Simulation summary

## ordered Sr₄As₀.₅P₂.₅ (No. 82)
HSE06 hybrid DFT results
computed electronic band gap: 0.0 eV

## AlFe₆B₂ (No. 71)
r2SCAN meta-GGA results
11 component of the elastic stiffness tensor in Voigt notation: 308 GPa
12 component of the elastic stiffness tensor in Voigt notation: 137 GPa
13 component of the elastic stiffness tensor in Voigt notation: 97.1 GPa
22 component of the elastic stiffness tensor in Voigt notation: 244 GPa
23 component of the elastic stiffness tensor in Voigt notation: 146 GPa
33 component of the elastic stiffness tensor in Voigt notation: 314 GPa

## WDyBa₂O₆ (No. 12)
r2SCAN+U results
conduction-band effective mass: 0.82 m_0

## Li2BaNpF8 (C2)
r2SCAN+U results
magnetization M: 0.2 μ_B/atom

## Fe₁₇Th₂H₃ (No. 166)
r2SCAN meta-GGA results
Th 6d PDOS at EF (states/eV/Th atom): 0.40
Th 5f PDOS at EF (states/eV/Th atom): 0.27
Fe 3d PDOS at EF (states/eV/Fe atom): 0.44
H 1s PDOS at EF (states/eV/H atom): 0.064

## Zn₄RuCe₂ (No. 129)
r2SCAN meta-GGA results
mean Ce Bader volume: 20.9 Å3
mean Ru Bader volume: 20.7 Å3
mean Zn Bader volume: 17.3 Å3

## Ag₃Ca₂Ba (No. 123)
r2SCAN meta-GGA results
remark: metallic, and in good metals electrons carry most of the heat
ratio of bulk modulus to shear modulus: 2.25
longitudinal speed of sound: 3.21 km s⁻¹
shear-wave speed cs: 1.70 km s⁻¹
mean sound velocity vm: 1.90 km s⁻¹
Debye temperature TD: 187 K
minimum lattice thermal conductivity κ_min: 0.40 W/m-K

## CuFe₄Mo (No. 216)
r2SCAN meta-GGA results
absorption cross section per unit volume of a small sphere in water from 400 to 700 nm: 10 μm²/μm³
absorption cross section per unit volume of a small sphere in water from 700 to 1350 nm: 3.8 μm²/μm³

## Ga₂InZn₆ (No. 123)
r2SCAN meta-GGA results
hyperbolic spectral bandwidth Δ(ħω): 0.00 eV
average imaginary part of the interband relative permittivity (800–2500 nm): 74

## AuBa₂P₂ (No. 12)
r2SCAN+rVV10 results
ratio of bulk modulus to shear modulus: 1.82
longitudinal speed of sound: 3.88 km s⁻¹
shear-wave speed cs: 2.18 km s⁻¹
mean sound velocity vm: 2.43 km s⁻¹
Debye temperature TD: 240 K
minimum lattice thermal conductivity κ_min: 0.51 W/m-K

## Y6Fe2Sn (Immm)
r2SCAN meta-GGA results
Y 4d PDOS at EF (states/eV/Y atom): 0.72
Fe 3d PDOS at EF (states/eV/Fe atom): 0.62
Sn 5s PDOS at EF (states/eV/Sn atom): 0.017
Sn 5p PDOS at EF (states/eV/Sn atom): 0.19

## Al₄Ni₃Co (No. 123)
r2SCAN meta-GGA results
shear modulus: 94.7 GPa
Young's modulus E: 241 GPa
lateral contraction ratio ν: 0.27
volumetric mass density: 6.10 g/cm3
B: 177 GPa
universal anisotropy index A^U: 1.2

## BiOAt (No. 129)
r2SCAN+rVV10 results
computed electronic band gap: 1.2 eV

## ordered Fe₃Ge₀.₅Si₀.₅ (No. 123)
r2SCAN meta-GGA results
shear modulus: 76.6 GPa
Young's modulus E: 200 GPa
lateral contraction ratio ν: 0.30
volumetric mass density: 7.55 g/cm3
B: 170 GPa
universal anisotropy index A^U: 1.6

## Pd₆SbTe₂ (No. 107)
r2SCAN meta-GGA results
real part of the relative permittivity at 633 nm: -8.3
imaginary relative permittivity (2nk) at 633 nm: 17

## CuS₂Br (No. 14)
r2SCAN+rVV10 results
effective mass of electrons in the layer plane: 1.3 m_0
electron DOS effective mass: 3.6 m_0
effective density of states at the conduction band edge at 300 K: 1.7e+20 per cm³
energy separation between the two lowest conduction bands: 0.00 eV
hole mass: 1.5 m_0
in-plane mh*: 1.1 m_0